Calculations on rock-salt ScN (Fm3̄m, no. 225) (+1.5% equibiaxial strain in (110)) with optB88-vdW yield a DOS within ~0.2 eV of EF of 0.018 states/eV per atom, a strain-induced change in total energy of 7.287 meV per atom and a mean biaxial stress (tension positive) of 6.672 GPa. Calculations on La5YAu4Ag2 (I4mm) with PET-OMat-S (machine-learned potential) yield a minimum optical phonon frequency ω_min at the Γ point (imaginary modes negative) of 23.03 cm⁻¹.